DFT results

| crystal | case | method | remark | minimum non-bonding separation of adsorbate Si from surface O [Å] | largest Si-Si bond length change, adsorbed minus free molecule [Å] | largest change in Si–H bond distance upon adsorption [Å] |
|---|---|---|---|---|---|---|
| Si2H6 adsorbed on OH/H2O-terminated GaN(0001), 3 OH and 1 H2O per 4 top Ga atoms | adsorbed without dissociation, 0.95/nm² | r2SCAN+rVV10 | the slab has an unscreened polarization field; the surface is metastable, as it has a lower form | 3.22 | 0.010 | 0.003 |